[r2SCAN + spin-orbit coupling] Pa2MgCa3N6 (C2/m, monoclinic): valence spin splitting = 0.00 meV, valence spin splitting coefficient α = 0.00 eV Å, conduction spin splitting = 0.00 meV, conduction spin splitting coefficient α = 0.00 eV Å
[r2SCAN + spin-orbit coupling] C7H4N4O3Zn (P21/c, monoclinic): valence spin splitting = 0.00 meV, valence spin splitting coefficient α = 0.00 eV Å, conduction spin splitting = 0.00 meV, conduction spin splitting coefficient α = 0.00 eV Å
[r2SCAN + spin-orbit coupling] Ag3TeSe3Br (R3m): valence spin splitting = 0.00 meV, valence spin splitting coefficient α = 0.05 eV Å, conduction spin splitting = 14 meV, conduction spin splitting coefficient α = 0.42 eV Å
[r2SCAN + spin-orbit coupling] CaMg2MoN4 (Pmn21): valence spin splitting = 0.00 meV, conduction spin splitting = 0.00 meV
[r2SCAN + spin-orbit coupling] ZnBiAgF6 (P-31c, trigonal): valence spin splitting = 0.00 meV, valence spin splitting coefficient α = 0.00 eV Å, conduction spin splitting = 0.00 meV, conduction spin splitting coefficient α = 0.00 eV Å
[r2SCAN + spin-orbit coupling] Mg3PN (P4/mbm, tetragonal): valence spin splitting = 0.00 meV, valence spin splitting coefficient α = 0.00 eV Å, conduction spin splitting = 0.00 meV, conduction spin splitting coefficient α = 0.00 eV Å
[r2SCAN + spin-orbit coupling] Sr2CuReO6 (C2/m): valence spin splitting = 0.00 meV, valence spin splitting coefficient α = 0.00 eV Å, conduction spin splitting = 0.00 meV, conduction spin splitting coefficient α = 0.00 eV Å
[r2SCAN + spin-orbit coupling] GaK4Br7 (C2, monoclinic): valence spin splitting = 8 meV, valence spin splitting coefficient α = 0.07 eV Å, conduction spin splitting = 0.00 meV
[r2SCAN + spin-orbit coupling] Cs2SiS3 (C2/m, monoclinic): valence spin splitting = 0.00 meV, valence spin splitting coefficient α = 0.00 eV Å, conduction spin splitting = 0.00 meV, conduction spin splitting coefficient α = 0.00 eV Å
[r2SCAN + spin-orbit coupling] IrAcNa2H8 (P-3m1, trigonal): valence spin splitting = 0.00 meV, valence spin splitting coefficient α = 0.00 eV Å, conduction spin splitting = 0.00 meV, conduction spin splitting coefficient α = 0.00 eV Å
[r2SCAN + spin-orbit coupling] RbGa(SeO4)2 (C2/m): valence spin splitting = 0.00 meV, valence spin splitting coefficient α = 0.00 eV Å, conduction spin splitting = 0.00 meV, conduction spin splitting coefficient α = 0.00 eV Å
[r2SCAN + spin-orbit coupling] Al2SiO5 (Pnnm): valence spin splitting = 0.00 meV, valence spin splitting coefficient α = 0.00 eV Å, conduction spin splitting = 0.00 meV, conduction spin splitting coefficient α = 0.00 eV Å